Within PW6B95-D3(BJ)//ωB97X-D3(BJ), the gas-phase addition MoO2(acac)2 + HI → MoO(acac)2(OH)I (acac: acetylacetonate) (remark: not checked against measurements) is found to have an activation enthalpy at 298 K (from separated reactants, singlet path) of 50.9 kJ/mol.

polar orthorhombic (Pca21) ZrO2 with S on 1.56% of the anion sites (zero stress, Zr32O63S supercell, homogeneous switching with the polar and spacer layers exchanging roles) was studied in DFT-PBEsol (remark: not checked against measurements), where its energy of the reversed state relative to the start, with the dopants left in place equals 20.1 meV per formula unit and its spontaneous polarization (half the charge switched along c) equals 53.8 μC/cm².

the surface reaction CH2OH* → HCHO* + H* over ZrSi2(021), Si-terminated, axes c < a < b was studied in RPBE//rev-vdW-DF2, where its activation barrier from the adsorbed reactant equals 0.81 eV.

The reaction Al* + CH3CN(g) → Al(CH3CN)* at a top Al atom (originally bonded to 3 F and 3 O) on fluorinated α-Al2O3 (0001) surface with an F coverage of 10.2 nm⁻² (surface: rebuilt, cell area: 1.37 nm²) was studied in r²SCAN+rVV10 (remark: not checked against measurements; the surface has many rebuilt forms, and lower ones may exist), where its reaction energy of the ligand's uptake equals -2.07 eV.

the elementary step Si2Cl6* → SiCl2SiCl3* + Cl* on the Cl-precovered (7.4 per nm²) Si-terminated Mo3Si(110) surface (surface cell area 1.35 nm²) was studied in optB88-vdW//rev-vdW-DF2 (remark: the same calculation in rev-vdW-DF2 missed its lab check on clean surfaces' barriers; the barrier may be too high, as the path starts above the reactants' lowest state; the layer rearranges into a higher form than its reference, and a lower one may exist; it binds differently on the clean surface; the clean surface's value is doubtful), where its energy of the transition state less that on the clean surface, both relative to the gas equals 2.27 eV.

Within DFT-r2SCAN, an O atom (bonded to 1 In and 2 Ga; 2.88 Å from the defect) at interstitial H (charge -1; as H on metal; nearest metals Zn at 1.7 Å, Zn at 1.7 Å, Ga at 2.6 Å, Ga at 3.1 Å and In at 3.3 Å) in amorphous oxide with a metal composition of In:Ga:Zn = 1:4:1 (remark: such values missed their lab check; a learned potential made the glass; usually not the lowest form at this charge) is found to have a quadrupole coupling C_Q of ¹⁷O of 5.09 MHz and a field-gradient asymmetry η of 0.84.

Within DFT-PBEsol, Al on B's site next to C on B's site in h-BN (space group P63/mmc) (at the measured lattice, charge -1, C1 symmetry, local vibrational mode: the only one) (remark: the defect's name may not fit its relaxed structure; may lie within the host's longitudinal optical band) is found to have a harmonic wavenumber of 1541 cm-1.

An O atom (bonded to 1 In, 1 Ga and 2 Zn; 3.15 Å from the defect) at interstitial H (charge -1; as H on metal; nearest metals Zn at 1.8 Å, Zn at 1.8 Å, Zn at 2.5 Å, Zn at 2.7 Å and In at 3.0 Å) in amorphous In-Ga-Zn oxide (In:Ga:Zn = 1:1:2) was studied in DFT-r2SCAN (remark: not checked against measurements; a learned potential made the glass; usually not the lowest form at this charge; without the cell's charged background, about 0.2 eV higher per unit of positive charge; with the core hole its sign may differ), where its initial-state O 1s binding-energy shift (relative to its element's mean in the defect-free film) equals 0.26 eV and its initial-state O 1s binding-energy shift (relative to the same atom without the defect) equals -0.04 eV.

the surface reaction CH3CN(ads) → CH2CN(ads) + H(ads) on CoAl(110) (Al/Co termination, Al precoverage 14.3 nm⁻²) (surface cell area 0.91 nm²) was studied in harmonic transition-state theory on optB88-vdW//rev-vdW-DF2 (remark: the same calculation in rev-vdW-DF2 missed its lab check on clean surfaces' barriers), where its log10 of the forward rate constant in s⁻¹ (200 °C) equals 4.1, its log10 of the forward rate constant in s⁻¹ (300 °C) equals 5.6, its log10 of the forward rate constant in s⁻¹ (400 °C) equals 6.6, its log10 of the backward rate constant in s⁻¹ (300 °C, per site at unit coverages) equals 0.6 and its log10 of the reaction probability per collision from the gas (300 °C) equals -0.1.

Within RPBE//rev-vdW-DF2, CH3 adsorbate on Rh(111) with a preadsorbed Me-amd density of 2.5 nm⁻² (1.57 nm² cell, Me-amd: N,N'-dimethylacetamidinate) (remark: the same calculation in rev-vdW-DF2 missed its lab check on clean surfaces; the clean surface's cell may differ in width) is found to have a change in adsorption energy from the clean surface (positive if weaker) of 0.28 eV.

The O vacancy next to a Cl substitutional on O in zircon-type ZrSiO4 (at the lowest point of the migration energy curve) was studied in DFT-r2SCAN (remark: not checked against measurements), where its relaxation volume (charge +1, Fermi level at the valence band top) equals 5.9 Å³ and its relaxation volume (charge +1, Fermi level at the conduction band bottom) equals 10.4 Å³.

A Ti atom (in C9H21O3Ti; bonded to 3 O, and to 2 O and Zn of the surface) of the adsorbed product of the step Ti(OiPr)4 → Ti(OiPr)3* + OiPr* on clean (10-10) surface of wurtzite ZnO (0.75 nm⁻² coverage) was studied in PBEsol ΔSCF on r²SCAN+rVV10 geometries (remark: its lab check passed, but had no case like this; its calibration, in a metal, may not carry over; the product may have lower forms; less sure, as electrons probably drifted into a level that the hole pulls down; less sure for a transition metal in a compound), where its core-level Ti 2p3/2 binding energy (from the vacuum level of the adsorbate-free surface, calibrated to one measured line) equals 462.51 eV.

Within DD-RSH-CAM, a Zr substitutional on Zn in Zn7MgSe8 (space group F-43m) (ordered compound, not a random alloy, Wyckoff site 4b, 4 × Se at d_avg = 2.47 Å) (remark: a further charge may be stable) is found to have a highest stable charge of 2 e and a lowest stable charge of 0.00 e.

The band of the antisymmetric Ru-C stretch of CH bonded to two C and Ru (mixed with the skeletal bend at CH bonded to two C and Ru; 2 modes per cell) at the reacting site after the step RuCp2 → Ru(C5H5)* + C5H5* on clean Ir(111) (cell area 1.0 nm²) was studied in r²SCAN+rVV10 (remark: such values missed their lab check in r2SCAN+rVV10; the product may have lower forms), where its harmonic wavenumber (intensity-weighted mean) equals 332 cm-1 and its harmonic wavenumber with D in place of H equals 309 cm-1.

An O atom (neighbours Zn at 1.90 Å (which has 3 O), Zn at 1.91 Å (3 O), Zn at 1.98 Å (5 O), In at 2.23 Å (5 O); 3.08 Å from the defect) at an O vacancy (charge +2; the missing O was bonded to 4 Zn; nearest metals Zn at 2.5 Å, Zn at 2.6 Å, Zn at 2.6 Å, Zn at 2.9 Å and Zn at 3.0 Å) in amorphous oxide with a metal composition of In:Ga:Zn = 5:1:6 was studied in DFT-r2SCAN (remark: such values missed their lab check; a learned potential made the glass; the sign means little, as η is near 1), where its quadrupole coupling C_Q of ¹⁷O equals 1.78 MHz and its field-gradient asymmetry η equals 0.86.

The etch step *GaCl + HCl(g) → *GaCl-Cl + H (on 1 Sb) (HCl splitting its H-Cl bond; once the site has reacted with 1 HCl) on adsorbate-free GaSb(110) (1.58 nm² surface cell) was studied in r²SCAN+rVV10 (remark: not checked against measurements), where its adsorption energy before reaction (negative if bound) equals -0.64 eV.

Within LAK with a full core hole on r²SCAN geometries, an O atom (of a hydroxyl; neighbours Zn at 2.07 Å (which has 4 O), In at 2.13 Å (6 O), In at 2.19 Å (5 O); H at 0.998 Å; 1.0 Å from the defect) at interstitial H (charge +1; as a hydroxyl; nearest metals Zn at 2.4 Å, Zn at 2.4 Å, In at 2.5 Å, In at 2.6 Å and Ga at 2.7 Å) in amorphous oxide with a metal composition of In:Ga:Zn = 2:1:2 (spectrum broadened by 1 eV, photon energies calibrated using the experimental ZnO peak) (remark: not checked against measurements; a learned potential made the glass) is found to have a peak cross-section of the O K-edge absorption (1st of 2 peaks) of 0.89 Mb and a peak cross-section of the O K-edge absorption (2nd of 2 peaks) of 1.62 Mb.

substitutional In replacing one N atom at a depth of 2.4 Å beneath the N-terminated ε-TaN(10-11) surface was studied in r²SCAN+rVV10 on rescaled rev-vdW-DF2 geometries (remark: the same calculation in rev-vdW-DF2 missed its lab check on pure metals; metastable, as a structure with a displaced host atom lies over 1 eV lower), where its substitution energy (In taken from gaseous InH3 minus 3/2 H2, N returned to gaseous NH3 minus 3/2 H2) equals 8.07 eV.

Within ωB97M-V/C-PCM//B3LYP-D4, HF2⁻ attack on the Si-Si bond of SiF3-SiH2PH2 in water (cluster model of P-doped silicon) (3 additional explicit H₂O, etchant at 1 mol L⁻¹, associative reaction path) (remark: this method missed its lab check; no saddle was found, so a constrained structure stands in for it) is found to have a Gibbs energy of the first transition state relative to the separated reactants (Si-F forms, 25 °C) of 34.4 kJ/mol.

Within DFT-HSE06, F on O's site next to N on O's site in HfSiO4 (space group I41/amd) (in its lowest form at each charge) (remark: not checked against measurements) is found to have a relaxation volume (charge +1, Fermi level at the valence band top) of 3.9 Å³ and a relaxation volume (charge +1, Fermi level at the conduction band bottom) of 7.8 Å³.

InN (P63mc) with S on 1.39% of the N sites (4.5×10²⁰ cm⁻³) (periodic array of neutral dopants, at the undoped r2SCAN lattice, no spin-orbit coupling) was studied in LAK on r²SCAN geometries (remark: the same calculation in HSE06 missed its lab check), where its calculated change in the band gap (undoped host with as many electrons in jellium) equals -0.009 eV, its rise of the absorption edge (undoped host with as many electrons in jellium) equals 1.274 eV, its optical effective mass (undoped host with as many electrons in jellium) equals 0.325 m_e and its unscreened plasma energy (undoped host with as many electrons in jellium) equals 1.37 eV.

Within r²SCAN on r²SCAN+rVV10 geometries, a C atom (in C4HF6; bonded to H, F and 2 C) of reacted hexafluorobutadiene (turned into C4HF6 (with H from the slab, on Hf and O)) on hydroxylated m-HfO2(001) at a bridging OH coverage of 7.6 nm⁻² (0.95 nm⁻² coverage) (remark: other products may be lower) is found to have a Bader charge of C (ground state) of 0.45 e, a Bader charge of C (with the core hole, counting its charge) of -0.56 e and an adsorbate's gain of Bader electrons with the core hole (which overstates the charge transfer) of 0.21.

The Sn vacancy next to a Nb substitutional on Sn in tetragonal rutile SnO2 (charge -2, spin 1/2, about C1 symmetry, nucleus: O with 3 Sn at 2.07 to 2.08 Å, 2.62 Å from the atom with the most spin) was studied in DFT-HSE06, where its net p spin on the atom (in its PAW sphere) equals 0.058 electrons.

The adsorbed product of the step O-Ti(OMe)3* + H2O → O-Ti(OH)(OMe)2* + MeOH (earlier: Ti(OMe)4 monomer binds at O-H and loses OMe as MeOH) on hydroxylated anatase TiO2(001) at a terminal OH coverage of 4.7 nm⁻² (0.78 nm⁻² coverage) was studied in r²SCAN on r²SCAN+rVV10 geometries (remark: the real surface's full reconstruction is left out; the product may have lower forms), where its shift of the vacuum level by the adsorbate (relative to the adsorbate-free surface) equals -0.64 eV.

Within r²SCAN ΔSCF, a P substitutional on C next to a Be substitutional on Si in 4H-SiC (space group P6_3mc) (4H polytype, charge -1, on the Si site with 4 C at 1.89 to 1.90 Å and the C site with 4 Si at 1.89 Å, atom: Si with 3 C at 1.86 to 1.87 Å and 1 P at 2.14 Å, 2.1 Å from the defect) (remark: such values missed their lab check; the frozen core may make Si's shifts 10 to 20% too large) is found to have a core-level Si 2p binding-energy shift (relative to the same site in the perfect crystal) of -0.54 eV, a core-level Si 2p binding-energy shift (relative to the mean over Si's sites in the perfect crystal) of -0.52 eV, an initial-state part of the Si 2p shift (relative to the same site in the perfect crystal) of -0.44 eV and a final-state (screening) part of the Si 2p shift (relative to the same site in the perfect crystal) of -0.10 eV.

Within r²SCAN+rVV10, the reaction Si-H + CH3OH → Si-OCH3 + H2 of one molecule with one Si-H bond in a-Si:H supercell of composition H12Si108 (hydrogen atomic fraction 10%) (at one 1.5 Å bond picked as typical, with the attacked Si bonded to H at 1.50, Si at 2.33, Si at 2.35 and Si at 2.48 Å, and the leaving H to 1 Si, at the transition state) (remark: a learned potential made the glass; other bonds change too; the highest of 2 saddles) is found to have a Bader charge of the attacked Si of 0.48 e, a Bader charge of the leaving H of -0.54 e, a Bader charge of the molecule's O of -1.30 e and a Bader charge of the transferred H of 0.61 e.

Within RPBE//rev-vdW-DF2, HCOOH* → COOH* + H* on Ru(10-15) precovered with 1.2 dmpd nm⁻² (1.69 nm² cell, dmpd: 2,4-dimethylpentadienyl) (remark: not checked against measurements) is found to have a reaction energy (each species adsorbed separately) of -0.59 eV.

Within ωB97M-V/SMD//B3LYP-D4, Ge-Si bond oxidation in an aqueous medium with H2O2 as the oxidizing agent (SiGe represented by a Ge(SiH3)(OH)2-SiH3 cluster) (multi-step oxidation in 1 M etchant, no added explicit water molecules) (remark: this method missed its lab check) is found to have an electronic energy of the third intermediate relative to the separated reactants (with the bond broken and nothing in its place) of -21.7 kJ/mol, an electronic energy of the fourth transition state relative to the separated reactants (Ge-O forms, O-O breaks and H transfer) of 44.7 kJ/mol and an electronic energy of the product complex relative to the separated reactants of -491.3 kJ/mol.

An Au substitutional on Y in Al3YN4 (space group Cm) (atomically ordered alloy, growth limit most favourable to defect formation, gold and yttrium chemical potentials of -0.05 and -2.89 eV, respectively, measured from the elements) was studied in r²SCAN with HSE06 band edges (remark: the host itself is unstable; the chemical potentials are unsure; not checked against measurements), where its formation energy with Fermi level at valence band top (charge +2) equals 1.39 eV, its formation energy with Fermi level at valence band top (charge +1) equals 2.36 eV, its formation energy with Fermi level at valence band top (charge 0) equals 3.48 eV, its formation energy with Fermi level at valence band top (charge -1) equals 5.23 eV, its formation energy with Fermi level at valence band top (charge -2) equals 7.76 eV and its formation energy with Fermi level in mid gap equals 3.37 eV.

Within DFT-r2SCAN, Ru-for-Ni substitution at the NiAl(110)‖bcc-Ta(110) coincidence interface (one solute per 0.70 nm² of interface, lattice-matched at 2:3 surface cells with a 0° twist, mismatch strain of 0.1% and 0.1% taken up by Ta) (remark: not checked against measurements; an idealized interface, with no sites tried inside the Ta; the conductor would break within itself first) is found to have a free-surface segregation energy from a substitutional site in bulk NiAl (negative if bound) (solute on the Ta fracture surface) of 0.95 eV.

polar orthorhombic (Pca21) Hf0.5Zr0.5O2 with Ba on 3.12% of the cation sites and compensating vacancies on 1.56% of the O sites (clamped to the polar phase's (001) plane at -2% biaxial strain, in its own lowest orientation, one quasi-random Zr16Hf15BaO63 cell) was studied in r²SCAN+rVV10, where its volume per cation site equals 33.76 Å³ and its mean in-plane stress (positive if tensile) equals -0.6 GPa.

An O atom (neighbours Ga at 1.79 Å (which has 4 O), Ga at 1.92 Å (4 O), In at 2.10 Å (6 O); 3.71 Å from the defect) at an O vacancy holding one H (charge -1; as H on metal; the missing O was bonded to 1 In and 2 Ga; nearest metals Ga at 1.9 Å, Ga at 1.9 Å, Zn at 3.0 Å, Ga at 3.1 Å and Ga at 3.2 Å) in amorphous oxide with a metal composition of In:Ga:Zn = 1:2:1 was studied in HSE06 on r²SCAN geometries (remark: such values missed their lab check; a learned potential made the glass; it may ionize in a larger cell; metals trap two of the electrons, and in HSE06 such forms are almost never as stable as charge +1; includes a lasting rearrangement of the glass), where its quadrupole coupling C_Q of ¹⁷O equals 4.37 MHz and its field-gradient asymmetry η equals 0.52.